First-principles data

Calculations on RuO(dmpd) adsorbed on Ru(10-15) (dmpd: 2,4-dimethylpentadienyl) with rev-vdW-DF2 yield a shortest bond from adsorbate Ru to surface Ru of 2.43 Å, a shortest bond from adsorbate C to surface Ru of 2.12 Å, a shortest bond from adsorbate O to surface Ru of 1.98 Å, a longest C-C bond length within the adsorbate of 1.52 Å, a longest Ru-C bond length within the adsorbate of 2.26 Å and a Ru-O bond length within the adsorbate of 2.04 Å.

With scalar-relativistic r2SCAN, we obtain for the V + Ag system (two neutral atoms in free space) (lowest-energy state found, ratio of the interatomic potential to the unscreened nuclear repulsion) (remark: not checked against measurements; r2SCAN's free V atom has a configuration that isn't the lowest in CCSD(T)) a screening function (0.9 Å apart) of 0.0115, a screening function (1 Å apart) of 0.00802, a screening function (1.1 Å apart) of 0.00564, a screening function (1.2 Å apart) of 0.00398, a screening function (1.3 Å apart) of 0.00280 and a screening function (1.4 Å apart) of 0.00194.